crystal	symmetry	case	functional	remark	substitution energy [eV]
Ga8Se5S3	P3m1, No. 156	Zn_{Ga} (site 2 of 8), 1 in 24	r2SCAN+rVV10	doubtful: it includes the strain energy of another functional's geometry	0.7
CaTi2O4	Cmcm	Se substituting for O (next to 2 Ca and 3 Ti), 1 in 24	DFT-LDA	doubtful: it includes the strain energy of another functional's geometry	6.6
ZnCd2MgTe4	Pm, No. 6	Ag_{Zn}, 1 in 4	r2SCAN meta-GGA	-	1.4
Zn2HgTe3	Cm, No. 8	Bi_{Te} (site 1 of 6), 1 in 18	HSE06 hybrid DFT	doubtful: it includes the strain energy of another functional's geometry	1.9
β-HgS	F-43m	Na substituting for Hg, 1 in 16	SevenNet-0 (machine-learned potential)	-	-1.1
orthorhombic platinum monosilicide	-	Ag_{Si}, 1 in 16	r2SCAN meta-GGA	-	0.5
RuCoSrGe2	I-4m2, No. 119	Ir_{Co}, 1 in 5	DFT-LDA	doubtful: it includes the strain energy of another functional's geometry	-0.6
AgIrMo5Ti	Pmm2, No. 25	Pt_{Ag}, 1 in 4	MACE-MPA-0 (machine-learned potential)	-	-2.2